Computed values

| crystal | space group | functional | remark | total magnetic moment per atom [μB per atom] |
|---|---|---|---|---|
| Pu2InSi | P4/mmm | PBEsol+SOC | not the ground state | 0.00 |